DFT results

| Compound | Theory | Remark | Result |
|---|---|---|---|
| the reaction CH3C(CH3)NH* → CH3C(CH3)N* + H* on N/Ti-terminated TiN(100) | RPBE//rev-vdW-DF2 | not checked against measurements | reaction energy (each species adsorbed separately) 0.49 eV |
| reaction Ti(N(CH3)2)4(g) + 2 SiH2Cl2(g) → TiSi2(s) + 4 CH3NCH2(g) + 2 H2(g) + 4 HCl(g) | ωB97M-V with measured sublimation enthalpies and rev-vdW-DF2's formation energy of the solid | this method missed its lab check | reaction enthalpy at 298 K 6.55 eV |